[r2SCAN+rVV10] RuCp2 adsorbed on bare β-Mo2N(001), associative (non-dissociative) adsorption at 0.69 nm⁻² (remark: partly dissociated, with a bond stretched by over 18%; the surface is metastable, as it has a lower form): maximum change in C–C bond length upon adsorption = 0.089 Å
[r2SCAN ΔSCF on r2SCAN+rVV10 geometries] clean monoclinic ZrO2(-111) slab, C atom (in C3H9Si; bonded to 3 H and Si; one of 3 alike) of the adsorbed product of the step SiMe3(NMe2) → SiMe3* + NMe2*, surface coverage 0.75 nm⁻² (remark: not checked against measurements; the product may have lower forms): C 1s core-level shift relative to C bonded to 3 H and one Si in gas-phase SiMe3(NMe2) = -0.29 eV
[harmonic transition-state theory on optB88-vdW//rev-vdW-DF2] loss of one H atom from adsorbed CH3CHCH to the surface, forming CH3CCH* and H*, on Al-terminated NiAl(100) (remark: the same calculation in rev-vdW-DF2 missed its lab check on barriers): decadic logarithm of the forward rate coefficient in s⁻¹ at 200 °C = 10.2, decadic logarithm of the forward rate coefficient in s⁻¹ at 300 °C = 10.7, decadic logarithm of the forward rate coefficient in s⁻¹ at 400 °C = 11.1, log₁₀(k_−1/s⁻¹), reverse step, per site with θ = 1 for each reacting adsorbate, T = 300 °C = 6.0
[transition-state theory with Eckart tunneling on PBE0-D3(BJ)//ωB97X-D3(BJ)] the gas-phase abstraction Nb(CH3)3Cl2 + CH3 → Nb(CH2)(CH3)2Cl2 + CH4 (remark: not checked against measurements): log₁₀ of the second-order rate constant (cm³ molecule⁻¹ s⁻¹) in the infinite-pressure limit at 100 °C = -14.9, log₁₀ of the second-order rate constant (cm³ molecule⁻¹ s⁻¹) in the infinite-pressure limit at 200 °C = -14.5, log₁₀ of the second-order rate constant (cm³ molecule⁻¹ s⁻¹) in the infinite-pressure limit at 300 °C = -14.1, log₁₀ of the second-order rate constant (cm³ molecule⁻¹ s⁻¹) in the infinite-pressure limit at 400 °C = -13.8
[r2SCAN] bulk GaN (P63mc) in which antimony occupies 6.25% of the nitrogen positions (impurity density 2.7×10²¹ cm⁻³), periodic charge-neutral doping, pristine r2SCAN lattice constants, SOC not included (remark: not checked against measurements; the valence band edge is ill-defined): calculated band centre of the second-lowest impurity band in the band gap above the VBM = 0.85 eV, calculated bottom of the second impurity band from the bottom of the gap, referenced to the valence band maximum = 0.56 eV, calculated E_top(second-lowest impurity band, in gap) − E_VBM = 2.13 eV, filling of the second-lowest impurity band in the gap = 100 %, Sb-projected weight of the second-lowest impurity band within the bandgap = 39 %, share of the second-lowest impurity band in the gap residing on Sb's neighboring atoms = 20 %
[r2SCAN+rVV10] rearranged OH-bearing amorphous InGaZnO4 surface at an adsorbed HCl coverage of 6.9 nm⁻², removal of one surface atom as ZnCl2(g), A = 1.16 nm² per surface cell (remark: not checked against measurements; a rebuilt layer, which a real surface needn't reach; an upper bound; one patch of a glass that a learned potential made): lowest-energy removal cost among the sites examined, any ligands taken off the surface = 2.30 eV
[optB88-vdW//rev-vdW-DF2] reaction Rh(cod)(Cp)* + H* → Rh(cod)* + CpH* on Rh(100), cod: 1,5-cyclooctadiene (remark: this method puts whole depositions too far uphill): ΔE_rxn (species adsorbed separately) = -1.88 eV
[HSE06] diamond cubic Si (Fd-3m), Te on Si's site next to a vacancy of Si, charge 0, spin 1, about C3v symmetry (remark: the ground state is unsure): total spin population on the Si atoms = 1.97 electrons, total spin population on the Te atoms = 0.03 electrons
[r2SCAN] amorphous Ga2O3 (a-Ga2O3), Ga atom (bonded to 4 O; 3.82 Å from the defect) at an O vacancy (charge 0; the missing O was bonded to 3 Ga; nearest metals Ga at 1.7 Å, Ga at 1.7 Å, Ga at 2.1 Å, Ga at 3.1 Å and Ga at 3.2 Å) (remark: not checked against measurements; a learned potential made the glass; with the core hole its sign may differ): Ga 1s binding energy shift without final-state effects, relative to the Ga average in the defect-free film = -0.32 eV, initial-state ΔBE(Ga 1s) vs. the same atom without the defect = -0.28 eV
[PBEsol at r2SCAN's lattice] CaF2 (Fm-3m), interstitial F next to interstitial H, charge 0, C3v symmetry: H...F separation between the hydrogen of the defect and the closest acceptor it points towards = 1.295 Å, d(F–H) at the defect = 1.022 Å
[LAK on r2SCAN geometries] 2H-CdS (P6₃mc) with Ga substituting for 1.39% of the Cd, 2.8×10²⁰ cm⁻³, ordered doping with neutral centers, lattice parameters constrained to undoped r2SCAN+rVV10 values, excluding spin-orbit coupling (remark: not checked against measurements): doped-to-undoped band velocity ratio at the Fermi surface, corrected for supercell band folding = 0.99, fraction of spectral weight remaining in the unfolded band at the Fermi surface (FS) = 95 %, proportion of the band's wavefunction weight on Ga sites at E = EF = 2.9 %, site-projected band weight at the Fermi surface (replaced atom, before doping) = 0.7 %
[LC-ωPBE-D3(BJ)/SMD//B3LYP-D4] wet-etch step in which aqueous OH⁻ breaks the In-P bond of the InP cluster model In(OH)2(H2O)-PH2, 2 additional explicit waters, 1 M etchant, alternative (not the lowest) path, hydrolysis (remark: this method missed its lab check; the vibrations don't confirm a saddle; the metal has fewer neighbors than in many solids, so may react far more easily than its film; the metal may hold too few waters; ωB97M-V's barriers on metals are below measured ones): ΔG‡ at 25 °C (maximum rise in G from the reactants or any prior minimum) = 103.4 kJ mol⁻¹
[RPBE ΔSCF on r2SCAN+rVV10 geometries] bare Cu(100), F atom (bonded to 2 Cu of the surface; F-surface Cu 2.05 to 2.10 Å; one of 2 alike) of reacted SF6 (split into F3S (with no bond to the surface) and 3 × F (on Cu)), coverage 0.99 per nm² (remark: its lab check passed, but had no case like this; other products may be lower): F 1s BE (vs. EF, one-point calibration to experiment) = 683.56 eV
[HSE06] hydrogen interstitial near the interface between orthorhombic Hf0.5Zr0.5O2(100) and amorphous Al2O3, 0.1 Å into the amorphous Al2O3 from interface 1, bonded to 1 O at charge +1, bonded to 2 Al at charge -1, Fermi level at the VBM of orthorhombic Hf0.5Zr0.5O2, against H2 molecules (remark: one site in one model; not checked against measurements): ΔHf (q = +1) = -3.14 eV
[r2SCAN ΔSCF] amorphous 1:3:2 indium-gallium-zinc oxide, In atom (neighbours O at 2.09, 2.12, 2.14 and 2.22 Å; H at 1.79 Å; nearest metal Zn at 3.03 Å; 1.79 Å from the defect) at an O vacancy with one H 2.5 Å away (charge -1; as H on metal; the missing O was bonded to 2 In, 1 Ga and 1 Zn; the metals nearest to the vacant site are In at 1.8 Å, In at 1.9 Å, Ga at 2.3 Å, Zn at 2.5 Å and Zn at 3.7 Å) (remark: not checked against measurements; a learned potential made the glass; metals trap two of the electrons, and in HSE06 such forms are almost never as stable as charge +1; without the cell's charged background, about 0.2 eV higher per unit of positive charge): In 3d chemical shift in binding energy, referenced to the average of all In sites in the defect-free film = -0.27 eV
[RPBE//rev-vdW-DF2] Al(C2H5)2Cl* → Al(C2H5)Cl* + C2H5* on Al/Ru-terminated RuAl(110): intrinsic activation energy of the surface step, from the adsorbed reactant = 0.11 eV, energy of the activated complex relative to the reactant in the gas phase = -0.64 eV
[r2SCAN+rVV10] bilayer of ZrSSe (S-Zr-Se from the bottom) on ZrSSe (Se-Zr-S from the bottom) in AcB BcA stacking, stacking notation starts at the bottom, capitals mark anions (remark: not checked against measurements): energy relative to AcB CaB stacking = 63.29 meV per unit cell, interlayer spacing d (between the facing atomic planes) = 3.565 Å
[rev-vdW-DF2] an adlayer of OH on Al/Cu-terminated η2-CuAl(001) (axes b < c < a), 1.23 nm² cell (remark: the surface itself rearranges; at best metastable in rev-vdW-DF2; may be far too high, as forms that rebuild the surface were set aside): Φ(θ = 13.0 nm⁻²) = 4.08 eV, average Bader charge per adsorbate at a coverage of 13.0 nm⁻² = -0.83 e
[HSE06] an O vacancy with added 2 H near the interface of amorphous Al2O3 on amorphous SiO2, 1.7 Å into the amorphous SiO2 from interface 1 (remark: one site in one model; the passivant doesn't stay bonded at the defect; includes a wider rearrangement of the stack; an unsure charge correction; this method missed its lab check): thermodynamic transition level ε(+4/+2) relative to the valence band maximum of amorphous Al2O3 = 1.64 eV
[HSE06] monoclinic HfO2, Lu at the Hf position paired with Y at the Hf position, charge -1, spin 1/2, about C1 symmetry, nucleus: Y with 7 O at 2.17 to 2.34 Å, part of the defect, 2.34 Å from the atom with the most spin (remark: this charge is never the stable one; the isotropic part lacks core polarization): A_iso(⁸⁹Y) = 4.01 MHz, anisotropic ⁸⁹Y hyperfine parameter b (A∥ = a + 2b) = 0.15 MHz
[rev-vdW-DF2] TiN(111), with a full layer of O in the places of the next N, band of the symmetric Ti-O stretch of O bonded to three Ti (the lower in wavenumber of 2 such; 11 modes per cell), A_cell = 0.9 nm² (remark: such values missed their lab check in r2SCAN+rVV10; an idealized termination): intensity-weighted centroid of the harmonic frequencies = 536 1/cm
[ωB97M-V//r2SCAN+rVV10] Si2Cl6 on the clean wurtzite ZnO(10-10) surface, associative (non-dissociative) adsorption at 0.75 nm⁻² (remark: not checked against measurements; at best metastable, as a reacted form is lower in r2SCAN+rVV10): adsorption energy (negative if bound) = -2.41 eV
[PBE0-D3(BJ)//ωB97X-D3(BJ)] gas-phase ion-pair formation e⁻ + Co(CO)(NO)(NMe3) → Co(NO)(NMe3)⁻ (as loosely held pieces) + CO⁺ + e⁻ (remark: not checked against measurements): thermochemical threshold at 0 K = 15.64 eV
[r2SCAN] indium zinc oxide (amorphous, 1 In per 3 Zn), O atom (bonded to 2 In and 1 Zn; 3.09 Å from the defect) at an O vacancy with one H 3.7 Å away (charge -1; as H on metal; the missing O was bonded to 4 Zn; the metals nearest to the vacant site are Zn at 1.3 Å, Zn at 1.7 Å, Zn at 1.7 Å, Zn at 2.8 Å and In at 3.3 Å) (remark: such values missed their lab check; a learned potential made the glass; it may ionize in a larger cell; metals trap two of the electrons, and in HSE06 such forms are almost never as stable as charge +1; includes a lasting rearrangement of the glass): ¹⁷O QCC (C_Q) = 3.94 MHz, quadrupolar asymmetry = 0.41